Na2InGaTe4 in #82 / r2SCAN+rVV10 / electron effective mass in the ab plane 0.24 m0 / me*[001] 0.28 m0
Pd2TiAl in #123 / r2SCAN meta-GGA / mean Bader charge on palladium atoms -1.58 e / mean Bader charge on titanium atoms 1.29 e / mean Bader charge on aluminum atoms 1.87 e
Pd6In3Ga in #11 / r2SCAN meta-GGA / (ρλ)_max (worst transport axis) 16.5 ×10⁻¹⁶ Ω m²
SrMgPd in #62 / r2SCAN meta-GGA / interband ε2 at 0.5 eV 54 / interband ε2 at 0.75 eV 48 / interband ε2 at 1 eV 36 / interband ε2 at 1.25 eV 24 / interband ε2 at 1.5 eV 19 / interband ε2 at 2 eV 12
Ba2TcF8 in #12 / r2SCAN meta-GGA / convex hull distance ΔE_hull 44 meV per atom / cohesive energy 5.02 eV/atom / mass density 4.37 g/cm^3
RbLi2P in Pmmn / HSE06 hybrid DFT / calculated band gap Eg 1.51 eV
NaAuPo in Pnma / r2SCAN+rVV10 / 5d orbital population per Au atom (occupied states) 9.7 / Au 5d-band center vs. VBM (occupied states) -3.60 eV / 6p orbital population per Po atom (occupied states) 4.7 / Po 6p-band center vs. VBM (occupied states) -1.92 eV
Y3ZnTe2 in #71 / r2SCAN+rVV10 / Zn-site Vzz 4.68 ×10²¹ V/m² / asymmetry parameter of the electric field gradient at Zn 0.77 / absolute value of the nuclear quadrupole coupling constant of zinc 13.8 MHz / highest Zn NQR frequency 3.79 MHz / Te-site Vzz 3.51 ×10²¹ V/m² / asymmetry parameter of the electric field gradient at Te 0.59
La2Ir4Sb3As in #115 / r2SCAN meta-GGA / La-site Vzz -1.96 ×10²¹ V/m² / asymmetry parameter of the electric field gradient at La 0.89 / absolute value of the nuclear quadrupole coupling constant of lanthanum 9.78 MHz / highest La NQR frequency 1.92 MHz / As-site Vzz -5.74 ×10²¹ V/m² / asymmetry parameter of the electric field gradient at As 0.00
SrLa8Ir4 in #12, 193Ir Mössbauer parameters / r2SCAN meta-GGA / average isomer shift relative to Ir metal 3.73 mm/s
Ca2CuZn3Ge4 in P-4m2 / r2SCAN meta-GGA / minimum zinc–germanium bond distance d_min 2.43 Å / minimum copper–germanium bond distance d_min 2.52 Å / minimum calcium–germanium bond distance d_min 3.17 Å
RaVSeS2 in #38 / r2SCAN+rVV10 / V atomic magnetic moment μ(V) 1.21 Bohr magnetons / Se atomic magnetic moment μ(Se) -0.12 Bohr magnetons
In(SH)Se in Cmc21 / r2SCAN+rVV10 / convex hull distance ΔE_hull 4 meV per atom / cohesive energy 3.19 eV/atom / mass density 4.47 g/cm^3
Sc3Au4Si4 in Immm / r2SCAN meta-GGA / density of states at the Fermi level 0.22 per eV per atom
Rb2Na2GeS4 in C2/c / r2SCAN+rVV10 / energy separation ΔE to the next valence band 0.07 eV
In2SnSe4 in C2/m / r2SCAN+rVV10 / mean atomic volume 26.9 Å³/atom
Mg2Mn3CrS8 in C2/m / r2SCAN meta-GGA / absolute value of the nuclear quadrupole coupling constant of chromium 5.66 MHz / highest Cr NQR frequency 2.84 MHz
Mn2FeIr9 in #123 / r2SCAN meta-GGA / logarithmic volume derivative of the magnetic moment 1.15 / bulk modulus −V(∂P/∂V) 291 GPa
FeCoAl2 in #139 / r2SCAN meta-GGA / (ρλ)_max (worst transport axis) 21.1 ×10⁻¹⁶ Ω m²
Ca2PdCu3Sb4 in #115 / r2SCAN meta-GGA / calculated band gap including spin-orbit coupling 0.00 eV
Ti2Au in #139 / r2SCAN meta-GGA / G 59.3 GPa / Young's modulus 157 GPa / Poisson's ratio ν 0.32 / mass density 9.54 g/cm^3 / bulk modulus −V(∂P/∂V) 147 GPa / universal anisotropy 2.2
Sr4Al6CrO16 in #119 / r2SCAN meta-GGA / mass density 3.23 g/cm^3
Ce2SiO4Se in #57 / r2SCAN+U / onset of opposite-spin states below the top of the valence band 0.34 eV / E_CBM(opposite spin) − E_CBM 0.79 eV
La2Y2S3 in #12 / r2SCAN+rVV10 / real part of the dielectric constant at a wavelength of 633 nm -6.3 / imaginary permittivity ε″ at 633 nm 7.8